Simulation summary

When Ba2HfNbSe6 (#123) is calculated with SOGGA, the electronic DOS in a window of about ±0.2 eV centered on the Fermi energy is 0.320 states/eV per atom. When TiSi (#198) (on the lattice of MnSi) is calculated with LDA (VWN), the electronic DOS in a window of about ±0.2 eV centered on the Fermi energy is 0.739 states/eV per atom. We ran r²SCAN+rVV10 on ordered Zn0.8Hg0.2Se0.2Te0.8 (#107) and found that its electronic DOS in a window of about ±0.2 eV centered on the Fermi energy is 0.231 states/eV per atom. When LuZrFeGe2 (C2/m) (on the lattice of ScZrFeGe2) is calculated with HSE06, the electronic DOS in a window of about ±0.2 eV centered on the Fermi energy is 0.428 states/eV per atom. When Ca2Au4Zn3Ga (#115) (-4.5% uniaxial strain along [110], other dimensions held) is calculated with vdW-DF-C09 (remark: doubtful), the electronic DOS in a window of about ±0.2 eV centered on the Fermi energy is 0.397 states/eV per atom. When rutile VO2 is calculated with vdW-DF-cx, the electronic DOS in a window of about ±0.2 eV centered on the Fermi energy is 0.504 states/eV per atom, the spin polarization ratio near the Fermi energy is 93.81 % and the max. atomic spin moment ms is 1.011 Bohr magnetons. When Ge6SiC (#156) (-3.6% biaxial strain in the (0001) plane) is calculated with TPSS, the electronic DOS in a window of about ±0.2 eV centered on the Fermi energy is 0.092 states/eV per atom. We ran r²SCAN+rVV10 on WRhNi2 (#123) and found that its electronic DOS in a window of about ±0.2 eV centered on the Fermi energy is 1.271 states/eV per atom and its average Fermi velocity is 2.235 10⁵ m/s. We ran HSE06 on Ge4SiC5 (R3m) and found that its electronic DOS in a window of about ±0.2 eV centered on the Fermi energy is 0.128 states/eV per atom. When ordered Hf0.5Zr0.5Zn2 (#71) is calculated with r2SCAN, the electronic DOS in a window of about ±0.2 eV centered on the Fermi energy is 0.602 states/eV per atom. We ran r2SCAN on NaLi2CrO4 (#121) (at 10 GPa) and found that its electronic DOS in a window of about ±0.2 eV centered on the Fermi energy is 0.340 states/eV per atom, its spin polarization ratio near the Fermi energy is 100 % and its max. atomic spin moment ms is 1.005 Bohr magnetons. We ran r²SCAN+D3(BJ) on SbP5 (#8) (-4.5% biaxial strain in the (001) plane, other dimensions held) and found that its electronic DOS in a window of about ±0.2 eV centered on the Fermi energy is 0.190 states/eV per atom, its E_strained − E_unstrained is 39.13 meV atom⁻¹ and its mean in-plane normal stress in the tension-positive convention is -7.205 GPa.